{"compound": "monoclinic TiSn3Se8", "space_group": "P2/m, No. 10", "system": "biaxially strained by +0.75% in the (100) plane", "method": "PBE+D3(BJ)", "theoretical band gap [eV]": 0.00}
{"compound": "monoclinic Ti2ZrMoSi4", "space_group": "Pm, No. 6", "system": "uniaxially strained by -1% along [001]", "method": "WC", "theoretical band gap [eV]": 0.00}
{"compound": "orthorhombic Zn2SSe", "space_group": "Pmn21, No. 31", "system": "biaxially strained by -0.8% in the (010) plane", "method": "GLLB-SC", "theoretical band gap [eV]": 2.76}
{"compound": "tetragonal InGa5As2N8", "space_group": "P-42m, No. 111", "method": "DFT (r2SCAN)", "theoretical band gap [eV]": 0.00}
{"compound": "rhombohedral RbIF2", "space_group": "R-3m, No. 166", "system": "at the lattice parameters of CsIF2", "method": "PBE0", "theoretical band gap [eV]": 4.82}
{"compound": "rock-salt ZnO", "system": "under +3% shear between [110] and [001]", "method": "HSE06@PBE", "theoretical band gap [eV]": 2.40, "experiment": "unstrained ZnO (phase not stated): band gap 3.37 eV (bulk literature value)"}
{"compound": "Hg5Se2Te3", "space_group": "R3m", "system": "+3% biaxial strain in the (001) plane", "method": "hybrid DFT (HSE06)", "theoretical band gap [eV]": 0.20}
{"compound": "cubic Hf3ZrO8", "space_group": "Pm-3m, No. 221", "method": "GW (G₀W₀@PBE)", "theoretical band gap [eV]": 4.83}
{"compound": "MoO3-II", "space_group": "P21/m, No. 11", "system": "uniaxially strained by -0.5% along [010]", "method": "HSE06@PBE", "theoretical band gap [eV]": 3.40, "experiment": "unstrained MoO3 (α): band gap 3.0 eV (approximate, reported values vary from 2.7 to 3.2 eV)"}
{"compound": "monoclinic SnGe2SiO8", "space_group": "C2/m, No. 12", "system": "biaxially strained by -0.5% in the (001) plane", "method": "DFT (r2SCAN)", "theoretical band gap [eV]": 2.78}
{"compound": "AlB5N6", "space_group": "Amm2", "system": "at 1 GPa", "method": "TPSS", "theoretical band gap [eV]": 3.19}
{"compound": "trigonal Zr2SeTe3", "space_group": "P3m1, No. 156", "system": "biaxially strained by +0.5% in the (0001) plane", "method": "rev-vdW-DF2", "theoretical band gap [eV]": 0.00}
{"compound": "orthorhombic Sc3AlN4", "space_group": "Cmmm, No. 65", "method": "r²SCAN0", "theoretical band gap [eV]": 2.31}
{"compound": "orthorhombic PbSrZr2O6", "space_group": "Cmmm, No. 65", "method": "HSE06@PBE", "theoretical band gap [eV]": 4.20}
{"compound": "VWS2Se2", "system": "sheet", "method": "WC", "theoretical band gap [eV]": 0.00}
{"compound": "monoclinic NbWTe4", "space_group": "Cm, No. 8", "method": "rev-vdW-DF2", "theoretical band gap [eV]": 0.00}